HfZrNbN₃ in I4mm, No. 107, -2% biaxial strain in the (110) plane
functional: r2SCAN meta-GGA
cell parameter a: 3.161 Å
unit-cell edge length c: 13.36 Å
density ρ: 10.07 g/cc
mean nearest-neighbour (NN) spacing: 2.167 Å
minimum first-shell distance around Nb: 2.207 Å
maximum first-shell bond length around niobium: 2.294 Å

TiNbMo₂ in Imm2, No. 44, -1.6% uniaxial strain along [100]
functional: r2SCAN meta-GGA
maximum first-shell bond length around titanium: 3.198 Å
mean transverse normal strain: 0.496 %

ordered ZrS₀.₅Se₁.₅ in C2, No. 5
functional: LAK
computed band gap E_g: 1.81 eV

BiIn₂SbTe₆, two-dimensional (2D) nanosheet, -1% uniaxial strain along a shortest lattice vector
functional: SCAN
E_vac − E_CBM: 5.12 eV

NaGe₅ in P-42₁m, No. 113, -2% uniaxial strain along [110]
functional: r2SCAN meta-GGA
electronic DOS in a window of about ±0.4 eV centered on the Fermi energy: 0.176 states/eV per atom
σ (uniaxial, tension positive): -2.844 GPa

Nd₃MnGa₁₀ in Pmmm, No. 47
functional: DFT (PBE)
cell parameter a: 4.242 Å
cell parameter along the b axis: 4.274 Å
unit-cell edge length c: 15.81 Å

Na₂MgSe₂ in Ibam, No. 72, +2.4% uniaxial strain along [001]
functional: DFT-LDA
hole conductivity effective mass (directional harmonic mean): 0.529 mₑ
E_strain: 1.454 meV/atom
σ (uniaxial, tension positive): 0.792 GPa

ordered WS₁.₅Se₀.₅ in Cm, No. 8, +2% biaxial strain in the (100) plane, other dimensions held
functional: PBE0
computed band gap E_g: 1.92 eV